Computed values

| formula | symmetry | system | functional | remark | surface energy [J m-2] |
|---|---|---|---|---|---|
| HfTi2O6 | C2/m | (110) surface | r2SCAN+rVV10 | perhaps lowered by a distortion | 1.1 |
| Cs3TeF | Pm-3m | (110) surface | r2SCAN+rVV10 | - | 0.3 |
| ZrMoO4 | P2/c | (11-1) surface | r2SCAN+rVV10 | - | 1.3 |
| NaVO2 | R-3m | (0001) surface | DFT-r2SCAN | - | 1.1 |
| GeMoO4 | I41md | (310) surface | DFT-r2SCAN | - | 1.1 |
| La2Cu7Ga3 | P2/m | (10-2) surface | DFT-r2SCAN | - | 1.3 |
| Al2SiTe | Pna21 | (110) surface | DFT-r2SCAN | - | 0.6 |
| Sr2CaTi3O9 | P4/mmm | (001) surface | DFT-r2SCAN | - | 1.2 |
| gamma-nickel orthosilicate | - | (311) surface | DFT-r2SCAN | - | 1.9 |
| ScAu4 | I4/m | (231) surface | DFT-r2SCAN | - | 1.2 |
| Ti4Ta2Nb5 | P-1 | (-121) surface | DFT-r2SCAN | - | 2.1 |
| TlUF6 | Fm-3m | (100) surface | r2SCAN+rVV10 | - | 0.1 |